MgAu<sub>3</sub>B (Pm-3m)
functional: vdW-DF3-opt1
electronic DOS in a window of about ±0.2 eV centered on the Fermi energy: 0.301 states/eV per atom
C11: 227.8 GPa
C12: 75.84 GPa
C44: -5.98 GPa

NiSi<sub>2</sub> (Fm-3m), +1% uniaxial deformation along [110]
functional: vdW-DF2
electronic DOS in a window of about ±0.2 eV centered on the Fermi energy: 0.330 states/eV per atom
average band velocity magnitude at E<sub>F</sub>: 7.331 10⁵ m/s
strain energy E<sub>s</sub>: 0.407 meV/atom
applied uniaxial stress (σ > 0 for tension): 0.981 GPa

PdAl (Pmmn), on the lattice of NiAl
functional: DFT-HSE06
electronic DOS in a window of about ±0.2 eV centered on the Fermi energy: 0.291 states/eV per atom
average band velocity magnitude at E<sub>F</sub>: 8.378 10⁵ m/s

MoNiGa (I4mm), on the lattice of TaNiGa
functional: DFT-r2SCAN
electronic DOS in a window of about ±0.2 eV centered on the Fermi energy: 0.642 states/eV per atom
average band velocity magnitude at E<sub>F</sub>: 3.704 10⁵ m/s
orientationally averaged unscreened plasma frequency: 4.675 eV
intraband plasma energy for polarisation parallel to the basal plane: 5.048 eV
ω<sub>p</sub> ∥ c: 3.820 eV
orientation-averaged ρλ product: 10.36 10⁻¹⁶ Ω m²

Zr<sub>2</sub>Au<sub>4</sub>ZnAl (P-3m1)
functional: BEEF-vdW
electronic DOS in a window of about ±0.2 eV centered on the Fermi energy: 0.502 states/eV per atom

NbPtAl2 (P4/mmm), +0.75% uniaxial strain along [001]
functional: SCAN
remark: doubtful: it relaxed to a cell whose proportions differ from the given one's by over 8%
electronic DOS in a window of about ±0.2 eV centered on the Fermi energy: 0.417 states/eV per atom
average band velocity magnitude at E<sub>F</sub>: 5.440 10⁵ m/s
strain energy E<sub>s</sub>: 0.424 meV/atom
applied uniaxial stress (σ > 0 for tension): 0.873 GPa

CrNi<sub>5</sub> (P4/mmm)
functional: DFT-PBEsol
electronic DOS in a window of about ±0.2 eV centered on the Fermi energy: 1.529 states/eV per atom
spin polarization around the Fermi energy: -48.52 %
G<sub>VRH</sub>: 108.9 GPa
Hill-averaged Young's modulus: 283.8 GPa
C11: 427.0 GPa
C12: 98.38 GPa

Os<sub>3</sub>As<sub>2</sub> (P-3m1)
functional: DFT-r2SCAN
electronic DOS in a window of about ±0.2 eV centered on the Fermi energy: 0.666 states/eV per atom

Zr<sub>4</sub>C<sub>5</sub> (I4/m), in the Ti<sub>4</sub>C<sub>5</sub> lattice
functional: DFT-HSE06
electronic DOS in a window of about ±0.2 eV centered on the Fermi energy: 0.258 states/eV per atom

Sc<sub>2</sub>AgAl (Cmcm)
functional: DFT-r2SCAN
electronic DOS in a window of about ±0.2 eV centered on the Fermi energy: 0.636 states/eV per atom

ZrNi<sub>2</sub>Cu (I-4m2)
functional: DFT-r2SCAN
electronic DOS in a window of about ±0.2 eV centered on the Fermi energy: 0.281 states/eV per atom
average band velocity magnitude at E<sub>F</sub>: 5.693 10⁵ m/s
orientationally averaged unscreened plasma frequency: 4.392 eV
intraband plasma energy for polarisation parallel to the basal plane: 4.922 eV
ω<sub>p</sub> ∥ c: 3.070 eV
orientation-averaged ρλ product: 15.50 10⁻¹⁶ Ω m²

TaNiCo<sub>4</sub> (F-43m)
functional: optB88-vdW
electronic DOS in a window of about ±0.2 eV centered on the Fermi energy: 1.792 states/eV per atom
spin polarization around the Fermi energy: -65.69 %
largest local magnetic moment (spin contribution): 0.951 μ_B

TaIrAl (Imma)
functional: optPBE-vdW
electronic DOS in a window of about ±0.2 eV centered on the Fermi energy: 0.912 states/eV per atom

Ti<sub>2</sub>As (P4/nmm)
functional: DFT-r2SCAN
electronic DOS in a window of about ±0.2 eV centered on the Fermi energy: 0.712 states/eV per atom

Ti<sub>2</sub>RuZn (P4/mmm)
functional: DFT-PBEsol
electronic DOS in a window of about ±0.2 eV centered on the Fermi energy: 0.438 states/eV per atom
average band velocity magnitude at E<sub>F</sub>: 3.317 10⁵ m/s
G<sub>VRH</sub>: 80.42 GPa
Hill-averaged Young's modulus: 208.2 GPa
C11: 302.1 GPa
C12: 108.5 GPa

TaCoGe (P4/nmm)
functional: DFT-HSE06
electronic DOS in a window of about ±0.2 eV centered on the Fermi energy: 0.237 states/eV per atom
G<sub>VRH</sub>: 106.4 GPa
Hill-averaged Young's modulus: 276.8 GPa
C11: 331.0 GPa
C12: 175.6 GPa
C13: 162.2 GPa

SrFeCoSi<sub>2</sub> (I-4m2), ε<sub>biax</sub> = +2.25% in the (001) plane
functional: DFT-r2SCAN
electronic DOS in a window of about ±0.2 eV centered on the Fermi energy: 0.522 states/eV per atom
strain energy E<sub>s</sub>: 12.69 meV/atom
mean in-plane normal stress in the tension-positive convention: 5.394 GPa

BaY (Cmmm)
functional: DFT-r2SCAN
electronic DOS in a window of about ±0.2 eV centered on the Fermi energy: 1.753 states/eV per atom
average band velocity magnitude at E<sub>F</sub>: 2.257 10⁵ m/s
orientationally averaged unscreened plasma frequency: 2.853 eV
orientation-averaged ρλ product: 19.87 10⁻¹⁶ Ω m²

CaAgCuSi2 (I-4m2)
functional: DFT-HSE06
electronic DOS in a window of about ±0.2 eV centered on the Fermi energy: 0.250 states/eV per atom

VSn<sub>3</sub> (I4/mmm)
functional: r²SCAN+D3(BJ)-ATM
electronic DOS in a window of about ±0.2 eV centered on the Fermi energy: 0.672 states/eV per atom
average band velocity magnitude at E<sub>F</sub>: 4.742 10⁵ m/s
spin polarization around the Fermi energy: 40.43 %

half-Heusler MgPtSb
functional: r²SCAN+SOC
electronic DOS in a window of about ±0.2 eV centered on the Fermi energy: 0.376 states/eV per atom
average band velocity magnitude at E<sub>F</sub>: 8.209 10⁵ m/s

CoGe<sub>2</sub> (Fm-3m), in the CoSi<sub>2</sub> lattice
functional: DFT (LDA)
electronic DOS in a window of about ±0.2 eV centered on the Fermi energy: 0.380 states/eV per atom
average band velocity magnitude at E<sub>F</sub>: 7.123 10⁵ m/s
largest local magnetic moment (spin contribution): 0.000 μ_B

CoAl3 (Cmcm)
functional: rMS-RPBEl
electronic DOS in a window of about ±0.2 eV centered on the Fermi energy: 0.445 states/eV per atom

ScLa<sub>2</sub>Ga<sub>3</sub> (P4/mmm)
functional: PBEsol+SOC
electronic DOS in a window of about ±0.2 eV centered on the Fermi energy: 0.600 states/eV per atom